HSE06 ΔSCF predicts that a C atom (bonded to 1 C at 1.57 Å and 3 Si at 1.92 to 1.94 Å; 1.7 Å from the defect's centre; 5.9 Å into the 4H-SiC from the interface at the C face (000-1) of 4H-SiC) at a Si vacancy (charge +1; spin moment 1 μB; 6.4 Å into the 4H-SiC from the interface at the C face (000-1) of 4H-SiC) in a stack of SiO2 on polar 4H-SiC surfaces (remark: atoms' shifts narrowly missed their lab check; one small model of the interface; the mean of any spin-split line; atoms move off their sites) has a C 1s XPS chemical shift from the mean binding energy in the defect-free 4H-SiC interior of 1.12 eV.
PBEsol ΔSCF on r²SCAN+rVV10 geometries gives a C atom (in C4H10AlO; bonded to 3 H and Al) of reacted AlMe2(OiPr) (split into C4H10AlClO (with Cl from the slab, with no bond to the surface) and CH3 (on Si)) on Cl-terminated Si(111) (one Cl per top-layer Si atom) (coverage 0.87 per nm²) (remark: not checked against measurements; other products may be lower) a C 1s CLS (reference: C bonded to 3 H and Al in AlMe2(OiPr) gas) of -0.70 eV.
r²SCAN ΔSCF on r²SCAN+rVV10 geometries gives a C atom (in C10H9Co2O4; bonded to 2 C and 2 Co) of reacted dicobalt hexacarbonyl tert-butylacetylene (split into C10H9Co2O4 (on Ir), 2 × CO (on Ir) and H (on Ir)) on bare Ir(111) surface (coverage 0.63 per nm²) (remark: not checked against measurements; other products may be lower) a core-level C 1s binding-energy shift (relative to C bonded to 2 C and 2 Co in gaseous CCTBA, after adding the adsorbate-free surface's work function) of -1.38 eV, an initial-state part of the C 1s shift (relative to C bonded to 2 C and 2 Co in gaseous CCTBA, after adding the adsorbate-free surface's work function) of 0.95 eV and a final-state (screening) part of the C 1s shift (relative to C bonded to 2 C and 2 Co in gaseous CCTBA, after adding the adsorbate-free surface's work function) of -2.33 eV.
HSE06 ΔSCF on r²SCAN+rVV10 geometries predicts that a C atom (bonded to H and 2 C, and to Si of the surface) of intact adsorbed hexafluoroacetylacetone (enol) on bare (0001) β-Si3N4 (coverage 0.67 per nm²) (remark: not checked against measurements; the surface is metastable, as it has a lower form; at best metastable, as a reacted form is lower) has a C 1s binding energy shift vs. C bound to H and 2 C in gaseous hexafluoroacetylacetone of -0.94 eV.
r²SCAN ΔSCF on r²SCAN+rVV10 geometries predicts that a C atom (in C9H24NO3Si, which has no bond to the surface; bonded to 3 H and C; one of 3 alike) of reacted (3-aminopropyl)triethoxysilane (turned into C9H24NO3Si (with H from the slab, with no bond to the surface)) on Ru(0001), with a full layer of H in fcc hollows (coverage 0.63 per nm²) (remark: not checked against measurements; other products may be lower; the hole is probably overscreened in this small cell) has a core-level C 1s binding-energy shift (relative to C bonded to 3 H and C in gaseous APTES, after adding the adsorbate-free surface's work function) of -0.02 eV.
HSE06 ΔSCF on r²SCAN+rVV10 geometries predicts that a C atom (bonded to H, N and 2 C; one of 4 alike) of intact adsorbed bis(N,N'-diisopropylacetamidinato)magnesium on SiO2(101) (α-cristobalite, single SiOH: 4.9 nm⁻²) (coverage 0.61 per nm²) (remark: not checked against measurements; at best metastable, as a reacted form is lower) has a core-level C 1s binding-energy shift (relative to C bonded to H, N and 2 C in gaseous Mg(iPr-amd)2) of 0.08 eV.
HSE06 ΔSCF on r²SCAN+rVV10 geometries predicts that a C atom (bonded to 3 H and Al; one of 2 alike) of intact adsorbed AlMe2Cl on bare monoclinic HfO2(001) (coverage 0.95 per nm²) (remark: not checked against measurements; the surface is metastable, as it has a lower form; a bond of the surface opens) has a C 1s core-level shift with respect to C bound to 3 H and Al in gaseous dimethylaluminum chloride of -1.56 eV.
r²SCAN ΔSCF on r²SCAN+rVV10 geometries predicts that a C atom (in C4H10AlO; bonded to H, O and 2 C) of the adsorbed product of the step AlMe2(OiPr) → AlMe(OiPr)* + Me* on bare W(110) (coverage 0.88 per nm²) (remark: not checked against measurements; the product may have lower forms) has a core-level C 1s binding-energy shift (relative to C bonded to H, O and 2 C in gaseous AlMe2(OiPr), after adding the adsorbate-free surface's work function) of -0.68 eV, an initial-state part of the C 1s shift (relative to C bonded to H, O and 2 C in gaseous AlMe2(OiPr), after adding the adsorbate-free surface's work function) of 1.81 eV and a final-state (screening) part of the C 1s shift (relative to C bonded to H, O and 2 C in gaseous AlMe2(OiPr), after adding the adsorbate-free surface's work function) of -2.49 eV.
r²SCAN ΔSCF on r²SCAN+rVV10 geometries predicts that a C atom (in C2H6N; bonded to 3 H and N; C-N 1.42 Å) of the adsorbed product of the step Ti(NMe2)4 → Ti(NMe2)3* + NMe2* on pristine AlN (10-10) facet (coverage 1.08 per nm²) (remark: not checked against measurements; the product may have lower forms) has a C 1s core-level shift vs. C bonded to 3 H and N in gas-phase Ti(NMe2)4, averaged over 8 such atoms of -0.25 eV, an initial-state part of the C 1s shift (relative to C bonded to 3 H and N in gaseous Ti(NMe2)4, a mean over 8 such atoms) of 1.18 eV and a final-state (screening) part of the C 1s shift (relative to C bonded to 3 H and N in gaseous Ti(NMe2)4, a mean over 8 such atoms) of -1.43 eV.
RPBE ΔSCF on r²SCAN+rVV10 geometries predicts that a C atom (in C11H10Co2O5; bonded to 2 C and 2 Co) of the adsorbed product of the step CCTBA → CO* + C11H10Co2O5* (CCTBA dissociates at its Co-C bond) on bare Co(0001) surface (coverage 1.19 per nm²) (remark: not checked against measurements; the product may have lower forms) has a core-level C 1s binding-energy shift (relative to C bonded to 2 C and 2 Co in gaseous CCTBA, after adding the adsorbate-free surface's work function) of -1.80 eV.
r²SCAN ΔSCF on r²SCAN+rVV10 geometries gives a C atom (in C9H24HfN3; bonded to 2 H, N and C; one of 3 alike) of the adsorbed product of the step O-H* + Hf(NEtMe)4 → O-Hf(NEtMe)3* + HNEtMe on hydroxylated monoclinic ZrO2(-111), with 2.3 terminal OH, 2.3 bridging OH and 2.3 H2O per nm² (coverage 0.75 per nm²) (remark: not checked against measurements; the product may have lower forms) a C 1s binding energy shift relative to C bonded to 2 H, N and C in gas-phase Hf(NEtMe)4 of -0.82 eV, an initial-state contribution to the C 1s core-level shift relative to C bonded to 2 H, N and C in gaseous Hf(NEtMe)4 of 0.15 eV and a final-state effect on the C 1s core-level binding-energy shift relative to C bonded to 2 H, N and C in gas-phase tetrakis(ethylmethylamido)hafnium (TEMAH) of -0.97 eV.
PBEsol ΔSCF on r²SCAN+rVV10 geometries predicts that a C atom (in C14H17Ru; bonded to H, 2 C and Ru, and to Ta of the surface) of reacted Ru(EtCp)2 (split into C14H17Ru (on Ta) and H (on Ta)) on bare Ta(110) surface (coverage 0.81 per nm²) (remark: not checked against measurements; other products may be lower) has a core-level C 1s binding-energy shift (relative to C bonded to H, 2 C and Ru in gaseous Ru(EtCp)2, the lower in binding energy of 2 such, after adding the adsorbate-free surface's work function) of -0.21 eV.
PBEsol ΔSCF on r²SCAN+rVV10 geometries predicts that a C atom (in C2H5O; bonded to 3 H and C) of reacted EtOH (split into C2H5O (on Si) and H (on C)) on bare (11-20) face of 4H-SiC (coverage 0.93 per nm²) (remark: not checked against measurements; other products may be lower) has a ΔBE C 1s (ref. C bonded to 3 H and C in gas-phase EtOH) of -0.91 eV.
HSE06 ΔSCF on r²SCAN+rVV10 geometries predicts that a C atom (in C9H24N3Zr; bonded to 3 H and C; one of 3 alike) of the adsorbed product of the step O-H* + Zr(NEtMe)4 → O-Zr(NEtMe)3* + HNEtMe on (0001)-oriented hexagonal La2O3 with a hydroxylated surface carrying 10.0 OH sites per nm² (coverage 0.83 per nm²) (remark: not checked against measurements; one of several forms of this termination; the surface is metastable, as it has a lower form; the product may have lower forms; a little less sure, as it converged slowly) has a ΔEB(C 1s) versus C bonded to 3 H and C in Zr(NMeEt)4 vapour of -1.23 eV.
r²SCAN ΔSCF on r²SCAN+rVV10 geometries predicts that a C atom (bonded to 3 H and Si; one of 3 alike) of intact adsorbed SiMe3(OEt) on amorphous Al2O3 with 7.2 OH per nm² (coverage 0.90 per nm²) (remark: not checked against measurements; one small patch, and a learned potential made the glass; the surface is metastable, as it has a lower form) has a core-level C 1s binding-energy shift (relative to C bonded to 3 H and Si in gaseous SiMe3(OEt)) of 0.03 eV.
HSE06 ΔSCF on r²SCAN+rVV10 geometries gives a C atom (bonded to 2 C and O) of intact adsorbed acetylacetone (enol) on clean, dimerized Si0.5Ge0.5(100) with p(2x2) dimer buckling (coverage 0.82 per nm²) (remark: not checked against measurements; one random arrangement of the alloy; less sure, as electrons probably drifted into a level that the hole pulls down) a C 1s BE relative to C coordinated to O and 2 C in acetylacetone vapor (1.31, 1.38 and 1.49 Å from the adjacent heavy atoms) of -2.12 eV.
PBEsol ΔSCF on r²SCAN geometries gives a complex of a C atom occupying an O lattice site and a La atom occupying a Hf lattice site in HfZrO4 [Pc] (polar orthorhombic phase, Hf and Zr in alternate (001) planes, charge -1, on the O site with 2 Hf at 2.12 to 2.24 Å and 2 Zr at 2.15 to 2.26 Å, atom: C with 1 O at 1.55 Å, 2 Zr at 2.12 to 2.36 Å, 1 Hf at 2.13 Å and 1 La at 2.47 Å, part of the defect) (remark: such values missed their lab check) a C 1s core-level shift with respect to C_O in the -2 charge state of 2.48 eV.
PBEsol ΔSCF on r²SCAN+rVV10 geometries predicts that a C atom (in C5HF6O2, which has no bond to the surface; bonded to 3 F and C; one of 2 alike) of reacted hexafluoroacetylacetone (enol) (split into C5HF6O2 (with no bond to the surface) and H (on O)) on GaN(0001), with OH on three in four of the top Ga atoms and H2O on the rest (coverage 0.95 per nm²) (remark: not checked against measurements; the slab has an unscreened polarization field; the surface is metastable, as it has a lower form; other products may be lower) has a C 1s BE shift relative to the free Hhfac molecule (C bonded to 3 F and C), 2-atom average of -1.92 eV.
r²SCAN ΔSCF on r²SCAN+rVV10 geometries predicts that a C atom (in C5H5Mg; bonded to H, 2 C and Mg; one of 5 alike) of reacted MgCp2 (split into C5H5Mg (on Cu) and C5H5 (on Cu)) on bare Cu(100) (coverage 0.99 per nm²) (remark: not checked against measurements; other products may be lower; a charge-transfer final state, so the main line may lie higher) has a core-level C 1s binding-energy shift (relative to C bonded to H, 2 C and Mg in gaseous MgCp2, after adding the adsorbate-free surface's work function) of -0.90 eV and a final-state (screening) part of the C 1s shift (relative to C bonded to H, 2 C and Mg in gaseous MgCp2, after adding the adsorbate-free surface's work function) of -1.59 eV.
RPBE ΔSCF on r²SCAN+rVV10 geometries predicts that a C atom (bonded to 3 H and C; one of 4 alike) of intact adsorbed Hf(NEtMe)4 on bare Mo(110) surface (coverage 0.65 per nm²) (remark: not checked against measurements; a charge-transfer final state, so the main line may lie higher) has a core-level C 1s binding-energy shift (relative to C bonded to 3 H and C in gaseous Hf(NEtMe)4, after adding the adsorbate-free surface's work function) of -0.19 eV.
r²SCAN ΔSCF on r²SCAN+rVV10 geometries gives a C atom (bonded to H and 2 C; C-C 1.36 to 1.48 Å) of intact adsorbed Pt(MeCp)Me3 on bare Ge(100), with buckled dimers (p(2×2)) (coverage 0.78 per nm²) (remark: not checked against measurements; partly dissociated, with a bond stretched by over 18%; at best metastable, as a reacted form is lower; less sure, as electrons probably drifted into a level that the hole pulls down) a core-level C 1s binding-energy shift (relative to C bonded to H, 2 C and Pt in gaseous Pt(MeCp)Me3, 1.43, 1.43 and 2.33 Å from its heavy neighbours) of -1.13 eV and a final-state (screening) part of the C 1s shift (relative to C bonded to H, 2 C and Pt in gaseous Pt(MeCp)Me3, 1.43, 1.43 and 2.33 Å from its heavy neighbours) of -1.76 eV.
RPBE ΔSCF on r²SCAN+rVV10 geometries predicts that a C atom (bonded to H and 2 C, and to Ti of the surface; one of 2 alike) of intact adsorbed CoCp(CO)2 on bare TiN(100) (coverage 0.86 per nm²) (remark: not checked against measurements; partly dissociated, with a bond stretched by over 18%) has a core-level C 1s binding-energy shift (relative to C bonded to H, 2 C and Co in gaseous CoCp(CO)2, after adding the adsorbate-free surface's work function) of -3.89 eV.
PBEsol ΔSCF on r²SCAN+rVV10 geometries gives a C atom (in C5H5; bonded to H and 2 C; one of 2 alike) of the adsorbed product of the step RuCp2 → Ru(C5H5)* + C5H5* on p(2×2)-O/Pt(111) (0.25 ML, fcc hollow) (coverage 0.94 per nm²) (remark: not checked against measurements; the program warned about the relaxation's electronic state; the product may have lower forms) a C 1s CLS (reference: C bonded to H, 2 C and Ru in RuCp2 gas, adsorbate-free surface WF added) of -0.81 eV.
PBEsol ΔSCF on r²SCAN+rVV10 geometries predicts that a C atom (bonded to 3 C and Ru; C-C 1.43 to 1.52 Å, C-Ru 2.23 Å) of intact adsorbed (2,4-dimethylpentadienyl)(ethylcyclopentadienyl)ruthenium on pristine RuAl (110) facet (coverage 1.00 per nm²) (remark: not checked against measurements; partly dissociated, with a bond stretched by over 18%) has a core-level C 1s binding-energy shift (relative to C bonded to 3 C and Ru in gaseous Ru(EtCp)(dmpd), 1.43, 1.43, 1.50 and 2.15 Å from its heavy neighbours, after adding the adsorbate-free surface's work function) of -1.09 eV.
HSE06 ΔSCF on r²SCAN+rVV10 geometries gives a C atom (in C8H19N2Ta; bonded to 2 H, N and C; C-N 1.46 Å, C-C 1.52 Å) of the adsorbed product of the step O-H* + O-Ta(NtBu)(NEt2)2* → (O)2Ta(NtBu)(NEt2)* + HNEt2 (earlier: Ta(NtBu)(NEt2)3 binds at O-H and loses NEt2 as HNEt2) on amorphous Ta2O5 with a surface OH density of 4.7 nm⁻² (coverage 0.79 per nm²) (remark: not checked against measurements; one small patch, and a learned potential made the glass; the surface is metastable, as it has a lower form; the product may have lower forms) a core-level C 1s binding-energy shift (relative to C bonded to 2 H, N and C in gaseous Ta(NtBu)(NEt2)3, a mean over 6 such atoms) of -0.81 eV.
PBEsol ΔSCF on r²SCAN+rVV10 geometries gives a C atom (in C2H5O; bonded to 3 H and C) of the adsorbed product of the step OH* + EtOH → OEt* + H2O on hydroxylated β-Ga2O3(010), with 5.8 terminal OH and 5.8 bridging OH per nm² (coverage 0.73 per nm²) (remark: not checked against measurements; the product may have lower forms) a ΔBE C 1s (ref. C bonded to 3 H and C in gas-phase EtOH) of -1.17 eV.
r²SCAN ΔSCF on r²SCAN+rVV10 geometries gives a C atom (bonded to N and 2 C, and to Rh of the surface; one of 2 alike) of intact adsorbed benzotriazole on bare Rh(111) surface (coverage 1.01 per nm²) (remark: not checked against measurements) a core-level C 1s binding-energy shift (relative to C bonded to N and 2 C in gaseous benzotriazole, a mean over 2 such atoms, after adding the adsorbate-free surface's work function) of -1.01 eV, an initial-state part of the C 1s shift (relative to C bonded to N and 2 C in gaseous benzotriazole, a mean over 2 such atoms, after adding the adsorbate-free surface's work function) of 1.85 eV and a final-state (screening) part of the C 1s shift (relative to C bonded to N and 2 C in gaseous benzotriazole, a mean over 2 such atoms, after adding the adsorbate-free surface's work function) of -2.86 eV.